Computed values

With MN15, we obtain for stannite-type CuZn2GaS4 a calculated minimum direct band gap of 4.332 eV.